Task: estimate the PBE+D3(BJ) result for Mo$_{2}$SSe$_{2}$Te in #156 (ε_[0001] = -1.5%, uniaxial).
Answer: E$_{strain}$ 1.236 meV/atom and σ$_{uniaxial}$ (tensile > 0) -1.137 GPa

Task: estimate the r2SCAN result for a 2D sheet of TaReS$_{2}$Se$_{2}$.
Answer: computed min. direct gap 1.467 eV

Q: What does PBE+D3(BJ) give for InGa$_{3}$TeSe$_{3}$ in #156?
A: The m$_{e}$* is 0.08 m_e.

Task: estimate the MACE-MPA-0 (machine-learned potential) result for WTa in #65.
Answer: E$_{f}$ -0.07 eV/atom

Q: What does PBE give for AuCo$_{3}$Sn$_{4}$ in #12?
A: The E$_{f}$ is 0.09 eV/atom.

Q: What does PET-OMAD-S (machine-learned potential) give for BaTaO$_{3}$ in #221 (remark: without LO-TO splitting)?
A: The maximum zone-center phonon frequency (no LO-TO splitting) is 561 cm-1.

Q: What does HSE06@PBE give for AlGaPAs in Pmc21 (+1.2% shear strain between [001] and [010]) (remark: doubtful: the k-points may have missed a band edge, or a crossing of bands)?
A: The computed VBM–CBM gap is 1.80 eV.

Task: estimate the MACE-MPA-0 (machine-learned potential) result for ScIn$_{2}$GaO$_{6}$ in #146 ((0001) plane strained biaxially by -1.5%).
Answer: E$_{strain}$ 5.810 meV/atom and avg. in-plane stress (+ = tension) -5.189 GPa

Q: What does PBEsol+D3(BJ) give for a 2D sheet of dibismuth triselenide (Bi$_{2}$Se$_{3}$)?
A: The ionization potential is 5.86 eV.

Q: What does PET-OMat-S (machine-learned potential) give for NbMo in #65?
A: The atomic volume is 17.0 Å^3/atom.

Q: What does PBEsol0 give for Al$_{4}$PAs$_{3}$ in #38?
A: The computed min. direct gap is 2.807 eV.

Task: estimate the PBEsol result for PdNiSi$_{2}$ in #31 (ε_[001] = -0.5%, uniaxial).
Answer: average DOS within approximately ±0.2 eV of the Fermi level 0.284 states/eV per atom, E$_{strain}$ 0.109 meV/atom and σ$_{uniaxial}$ (tensile > 0) -0.613 GPa

Task: estimate the r2SCAN result for MnNbO$_{4}$ in #13 (remark: not the ground state).
Answer: mean distance between the manganese site and the 6 closest atoms 2.016 Å

Task: estimate the MACE-MPA-0 (machine-learned potential) result for PtNi$_{3}$ in #221 (same cell size and shape as MnNi$_{3}$).
Answer: isotropic shear modulus μ (Hill approximation) 124.2 GPa, Hill-averaged Young's modulus 329.6 GPa, C$_{11}$ 422.8 GPa, C$_{12}$ 263.1 GPa and C$_{44}$ 167.1 GPa

Q: What does BLYP give for Cd$_{2}$SSe in #26 (Pmc21 configuration, 25% heteroatomic pairs)?
A: The atomic volume is 29.6 Å^3/atom.

Q: What does PBE give for Si$_{2}$NbTa$_{2}$C$_{5}$ in #44?
A: The atomic volume is 10.3 Å^3/atom.